First-principles data

Formula & Symmetry & Case & Functional & Remark & Result \\
\hline
MgSe & P4$_{2}$/mnm & -0.8% biaxial strain in the (100) plane & r2SCAN+D3(BJ) & - & energy difference ΔE with respect to the unstrained lattice -0.026 meV/atom; average in-plane normal stress (+ tensile, − compressive) -0.016 GPa \\
CdZn$_{2}$In$_{2}$O$_{6}$ & R3m & +3% biaxial strain in the (11-20) plane & SevenNet-0 (machine-learned potential) & - & energy difference ΔE with respect to the unstrained lattice 12.27 meV/atom; average in-plane normal stress (+ tensile, − compressive) 4.679 GPa \\
chalcopyrite AgInS2 & I-42d & -3% biaxial strain in the (001) plane & DFT (LDA) & - & energy difference ΔE with respect to the unstrained lattice 7.044 meV/atom; average in-plane normal stress (+ tensile, − compressive) -1.631 GPa \\
ZrAuAl & P6$_{3}$/mmc & +3% uniaxial strain along [11-20], other dimensions held & PET-OMAD-S (machine-learned potential) & - & energy difference ΔE with respect to the unstrained lattice 10.99 meV/atom; stress along the uniaxial loading direction (positive for tension) 6.365 GPa \\
scheelite-type CaWO$_{4}$ & - & +1.5% biaxial strain in the (001) plane & DFT (r2SCAN) & - & energy difference ΔE with respect to the unstrained lattice 3.130 meV/atom; average in-plane normal stress (+ tensile, − compressive) 2.478 GPa \\
FrAgCu$_{2}$Se$_{2}$ & C2/m & +1% biaxial strain in the (010) plane & r2SCAN+D3(BJ) & - & energy difference ΔE with respect to the unstrained lattice 0.681 meV/atom; average in-plane normal stress (+ tensile, − compressive) 0.344 GPa \\
SnGeSi6 & Pmm2 & +4.5% shear strain between [010] and [001] & SevenNet-0 (machine-learned potential) & - & energy difference ΔE with respect to the unstrained lattice 5.511 meV/atom; shear stress 1.782 GPa \\
tetragonal PbTiO$_{3}$ & P4mm & +1% biaxial strain in the (110) plane & DFT (LDA) & doubtful: it relaxed to a cell whose proportions differ from the given one's by over 8% & energy difference ΔE with respect to the unstrained lattice 1.590 meV/atom; average in-plane normal stress (+ tensile, − compressive) 2.203 GPa \\